The Sn_Si–Al_Si complex in quartz (silica) (space group P3₂21) (spin-polarized, total moment 2 μB at charge state +1 and 1 μB at charge state 0, not the lowest-energy structure but a metastable one at charge state 0) was studied in DD-r2SCAN, where its generalized coordinate change ΔQ, charge states +1/0 equals 3.42 amu^½ Å and its maximum ionic displacement between the +1 and 0 charge states equals 0.22 Å.

Within DD-PBE0 on HSE06 geometries, C on O's site next to Nb on Zr's site in monoclinic ZrO2 (space group P21/c) (charge -2, spin 1/2, on the O site with 4 Zr at a mean 2.21 Å, about C1 symmetry, nucleus: Zr with 7 O at 2.06 to 2.27 Å, 3.46 Å from the atom with the most spin) (remark: hardly checked against measurements for such a metal; the isotropic part is numerically unsure by about 3 MHz; the isotropic part lacks core polarization) is found to have an a_iso(⁹¹Zr) of -5.79 MHz.

The v_O–Al_Ge complex in hexagonal germanium dioxide (charge 0, spin 1/2, about C1 symmetry, nucleus: O with 2 Ge at 1.73 to 1.77 Å, 1.77 Å from the atom with the most spin) was studied in HSE06, where its site-projected net spin of p character (PAW sphere) equals 0.058 electrons.

N on O's site next to a vacancy of O in ZrSiO4 (space group I41/amd) (charge 0, spin 1/2, about Cs symmetry, nucleus: Si with 4 O at 1.63 to 1.65 Å, 5.54 Å from the atom with the most spin) was studied in HSE06 (remark: this charge is never the stable one; the isotropic part lacks core polarization), where its weakest principal silicon-29 hyperfine coupling equals -10.7 MHz, its ²⁹Si A-tensor principal component of second-largest magnitude equals -10.8 MHz and its silicon-29 hyperfine interaction along the principal axis of strongest coupling equals -12.1 MHz.

Within DD-r2SCAN, S on Si's site next to interstitial F in diamond cubic Si (space group Fd-3m) (net spin 0 μB at charge +1 and 1 μB at charge 0) (remark: it has rearranged away from the named sites; from an extrapolated curve; such barriers missed their lab check, and real ones can be far lower) is found to have a classical thermal barrier for electron capture from the 1D configuration-coordinate model, starting charge state +1 of 0.17 eV.

An O atom (of a hydroxyl; neighbours Zn at 1.96 Å (which has 4 O), In at 2.18 Å (6 O); H at 0.979 Å; 0.98 Å from the defect) at interstitial H (charge +1; as a hydroxyl; nearest metals Zn at 2.4 Å, Zn at 2.5 Å, In at 2.6 Å, Zn at 2.6 Å and Zn at 3.0 Å) in amorphous In-Zn oxide (In:Zn = 2:1) was studied in r2SCAN ΔSCF (remark: a learned potential made the glass; without the cell's charged background, about 0.2 eV higher per unit of positive charge), where its core-electron binding energy shift ΔCEBE of O 1s from the O mean in the defect-free film equals 1.47 eV.

Within RPBE on r2SCAN geometries, interstitial W in amorphous Ni₅₅W₄₅ (geometry-optimized from the largest cavities, site average) (remark: the same calculation in r2SCAN missed its lab check; a learned potential made the glass; single hops understate the barrier to diffusion) is found to have a lowest hopping barrier (single jump) of 1.79 eV.

Within r2SCAN, N on Si's site with added H near the interface of nitrided SiO2 on Si(001) (2.6 angstroms inside the silicon from interface 1) (remark: one site in one model; shallow levels aren't counted; the passivant doesn't stay bonded at the defect; includes a wider rearrangement of the stack) is found to have a charge state of lowest formation energy with EF at the silicon valence band edge of 1 e and a defect charge state with the Fermi level at the Si conduction band edge of -1 e.

Within HSE06, an O interstitial defect near the Al₂O₃–GaN(0001) interface (2.2 Å into the GaN from interface 1, the Ga face, (0001), of GaN against Al2O3, bonded to 4 Ga at charge +2, bonded to 3 Ga at charge -2) (remark: one site in one model; the defect moves or rebonds away from this site; its depth differs with its charge) is found to have a net spin magnetic moment in charge state +1 of 1 μ_B, a nearest-neighbour distance of the O atom (O–Ga), q = +1 of 2.012 Å, an IAO partial charge on O (charge state +1) of -0.69 e and a maximum Hirshfeld spin moment on a single atom (N), charge state +1 of 0.72 μ_B.

an O vacancy with added N near the interface of amorphous Al2O3 on amorphous InGa3Zn2O8 (0.8 Å into the amorphous InGa3Zn2O8 from interface 2) was studied in TASK (remark: one site in one model; shallow levels aren't counted; the passivant doesn't stay bonded at the defect; includes a wider rearrangement of the stack; a more oxidized form may be more stable), where its stable defect charge at EF − EV = 0, with EV that of a-InGa₃Zn₂O₈ equals 5 e.

An O atom (bonded to 3 In and 1 Ga; 3.78 Å from the defect) at interstitial H (charge -1; as a hydroxyl; nearest metals Ga at 2.4 Å, Ga at 2.5 Å, Zn at 2.5 Å, In at 2.7 Å and In at 2.7 Å) in amorphous phase of In-Ga-Zn-O with 3:2:1 cation stoichiometry was studied in r2SCAN (remark: not checked against measurements; a learned potential made the glass; it may ionize in a larger cell; metals trap two of the electrons, and in HSE06 such forms are almost never as stable as charge +1; without the cell's charged background, about 0.2 eV higher per unit of positive charge; with the core hole its sign may differ), where its O 1s BE shift (initial state only) vs. mean O BE of the defect-free film equals 0.54 eV and its change in the atom's initial-state O 1s binding energy on introducing the defect equals -0.04 eV.

Within optB88-vdW on rev-vdW-DF2 geometries, an ordered monolayer of the phosphonic acid C7H9O3P (R-PO(OH)2 → RPO3H* + ½ H2, R = benzyl) on clean RuAl(110) (coverage 3.99 molecules nm⁻², 2 per surface cell) (remark: not checked against measurements; r2SCAN+rVV10's magnetism here may be an artefact) is found to have a SAM formation energy per molecule vs the unfunctionalized surface and gas-phase precursor (negative if exothermic) of -2.61 eV.

interstitial O at the coincidence interface of IrAl(110) with Ta-terminated WC-type TaN(0001) (one solute atom per 1.14 nm², matched at 9:16 surface cells, rotated by 5.9°, TaN strained by -0.4% and -4.2%) was studied in r2SCAN (remark: this method missed its lab check; an idealized interface, with no sites tried inside the TaN; the host has moments that may be an artifact; the conductor would break within itself first), where its Δ(2γ_int) per solute atom in the Rice-Wang model, solute on the TaN fracture surface (negative = embrittling) equals -2.84 eV and its W_sep(segregated) − W_sep(clean) per unit area, solute on the TaN fracture surface equals -0.40 J m-2.

Within LAK on r2SCAN geometries, an In atom (bonded to 6 O at 2.04 to 2.53 Å) in amorphous In-Ga-Zn oxide (In:Ga:Zn = 2:1:1) (defect-free, quenched sample 8) (remark: such values missed their lab check, which had only other elements; a learned potential made the glass) is found to have a C_Q(¹¹⁵In) of -259 MHz.

Bi on Se's site in GeAsSe (space group Pnna) was studied in HSE06 (remark: not checked against measurements), where its emission bandwidth at room temperature for hole capture by a center of charge -1 equals 0.21 eV.

The Ge_Al–Ge_Al complex in α-alumina (space group R-3c) (charge +1, spin 1/2, about C3 symmetry, nucleus: O with 3 Al at 1.85 to 2.00 Å and 1 Ge at 1.89 Å, 1.89 Å from the atom with the most spin, mean of 3 alike) was studied in r2SCAN on HSE06 geometries (remark: this charge is never the stable one), where its ∫(ρ↑ − ρ↓) dV over the atom's Voronoi cell equals 0.108 electrons.